Calculated properties

Compound & Space group & Case & Functional & Remark & Result & experiment \\
\hline
orthorhombic ISbZn & Cmcm & - & PET-OMAD-S+D3(BJ) (machine-learned potential) & - & K0 28 GPa & - \\
hexagonal Ba5Sb3 & P63/mcm & - & HSE06 & - & average DOS within approximately ±0.4 eV of the Fermi level 0.306 states/eV per atom & - \\
orthorhombic Al4CO4 (aluminum tetraoxycarbide) & Cmc21 & Ge-for-C substitution (Ge_C), site fraction 1/6 & PET-OMAD-S (machine-learned potential) & - & substitution energy E_sub 2.41 eV & - \\
BaSrVO4 & Cmcm & - & HSE06 & - & highest spin magnetic moment among all atomic sites 0.950 μB & - \\
HfNbNiSi2 & C2/m & - & r2SCAN & - & unit-cell parameter a 9.493 angstrom; b 3.820 angstrom; c lattice constant 9.280 angstrom & - \\
tetragonal Al3MgRu2 & P4/mmm & (1 0 1) surface, film thickness 11.7 Å & r2SCAN & - & mean nearest-neighbour (NN) spacing 2.545 angstrom; slab thickness between the outermost nuclei 10.47 angstrom; closest atom–atom distance 2.432 angstrom & - \\
HgZn4SeTe4 & Cm & (010) surface, 4.3 Å film & HISS & - & computed bandgap energy 3.21 eV & - \\
orthorhombic MoSeTe3W & Pmn21 & two-dimensional structure, thickness of 2 layers & MVS & doubtful & EA 4.43 eV & - \\
tetragonal Ni2PdTi3 & P4/mmm & - & HSEsol & - & computed bandgap energy 0.00 eV & - \\
orthorhombic GaSrZn & Imm2 & neutral Ar at an interstitial site (Ar_i), relative to the pure elements, supercell of 24 atoms & PBEsol & - & defect formation enthalpy ΔHf 3.63 eV & - \\
monoclinic Rb2Te5 & C2/m & (0 0 1) surface, film thickness 15.3 Å & HSE06 & - & γ_surf 0.15 J m⁻² & - \\
tetragonal Pd3Ta2 & I4/mmm & (1 1 0) surface, film thickness 7.9 Å & HSEsol & - & average DOS within approximately ±0.2 eV of the Fermi level 0.599 states/eV per atom & - \\
trigonal Bi2Hf6Si & P31m & - & BLYP & - & average DOS within approximately ±0.4 eV of the Fermi level 0.602 states/eV per atom & - \\
tetragonal La3Mg4Sc & P4/mmm & Li-for-Mg substitution (Li_Mg) (9-fold site), with 25% lithium & HSE06 & - & average DOS within approximately ±0.4 eV of the Fermi level 0.786 states/eV per atom & - \\
monoclinic MoTa5 & C2/m & (1 0 0) surface, film thickness 19.6 Å & EAM (force field) & - & γ_surf 2.51 J m⁻² & - \\
trigonal AsO6PbPt & P312 & neutral H at an interstitial site (H_i), 27-site supercell & mTASK & - & average DOS within approximately ±0.4 eV of the Fermi level 0.243 states/eV per atom & - \\
orthorhombic C5Hf3Ti2 & Immm & (0 1 0) surface, film thickness 6.8 Å & r2SCAN & - & average DOS within approximately ±0.2 eV of the Fermi level 0.154 states/eV per atom & - \\
monoclinic MoS8TaW2 & Cm & - & mBEEF & - & average DOS within approximately ±0.4 eV of the Fermi level 0.248 states/eV per atom & - \\
monoclinic Cu2LaS2Te2Y & Pc & - & HSE06 & - & average distance between Y and its 4 nearest neighbours 2.853 angstrom; average distance between La and its 4 nearest neighbours 2.900 angstrom & - \\
SrCuBi & R3m & (11-20) surface, 9.1 Å film & HSE06 & - & computed Eg (direct) 0.529 eV & - \\
monoclinic BiIn3Se & P21/m & - & PBEsol+D3(BJ) & - & computed bandgap energy 0.00 eV & - \\
triclinic Ba9K9Sb8Te & P1 & middle one of the dopant pairs & optB88-vdW & doubtful: it includes the strain energy of another functional's geometry & pair interaction energy (negative = attractive) 0.227 eV & - \\
tetragonal O2Sb3Sr6 & I4/mmm & (1 0 1) surface, film thickness 4.9 Å & r2SCAN & - & γ_surf 0.57 J m⁻² & - \\
monoclinic N5Zr4 & C2/m & (0 0 1) surface, film thickness 13.6 Å & rMS-RPBEl & - & E_vac − EF 3.11 eV & - \\
monoclinic AuNaSe2 & P21/c & (0 1 0) surface, film thickness 16.7 Å & vdW-DF3-opt2 & - & ionization energy 5.05 eV & - \\
monoclinic O5PPdSr & C2/c & Ag-for-Pd substitution (Ag_Pd), site fraction 1/4 & vdW-DF-C09 & doubtful: a missing or small moment may come from starting with too little spin, or none & average DOS within approximately ±0.4 eV of the Fermi level 0.304 states/eV per atom & - \\
In2PdSc & - & (001) surface slab, thickness t ≈ 11 Å (ordered-cell indices), Sn substitution at the outermost In sites & HSE06 & - & E_vac − EF 4.52 eV & - \\
D022 vanadium trialuminide & I4/mmm & Ir-for-vanadium substitution (Ir_V), site fraction 1/9 & vdW-DF-cx & - & average DOS within approximately ±0.4 eV of the Fermi level 0.334 states/eV per atom & - \\
tetragonal Cu4Y & I4/mmm & - & BEEF-vdW & - & average DOS within approximately ±0.2 eV of the Fermi level 0.430 states/eV per atom & - \\
hexagonal Mo2Ru3W & P-6m2 & - & PET-OMat-S (machine-learned potential) & - & average volume per atom 14.8 A^3/atom & - \\
tetragonal Al2MoO6 & P42/mnm & - & PBEsol & - & lowest zone-center optical phonon frequency (negative if imaginary) 95.98 cm^-1 & - \\
Zn2SeTe & P3m1 & neutral Zn vacancy (site 4 of 8), 48-atom cell & r²SCAN0 & doubtful: a hybrid seldom loses a moment, so this one has probably kept a false state from its start & computed largest energy gap near the Fermi level 2.120 eV; computed energy of the lowest unoccupied state relative to the highest occupied state 0.000 eV; net μ_spin per cell 0.000 μB; highest spin magnetic moment among all atomic sites 0.081 μB & undoped ZnSe0.5Te0.5 (alloy, F-43m): band gap 2.12 eV \\